DFT results

Ni2GaO4 [Fd-3m], temperature: 1600 | PET-OMat, by classical dynamics at 300 K | coefficient of linear thermal expansion (CLTE) at room temperature from MD simulations using a universal machine-learning potential 10.2 ×10⁻⁶ K⁻¹
Sc₂Zn₃Ga₃ [Pmmm, orthorhombic], temperature: 1600 | PET-MAD, by classical dynamics at 300 K | coefficient of linear thermal expansion (CLTE) at room temperature from MD simulations using a universal machine-learning potential 20.5 ×10⁻⁶ K⁻¹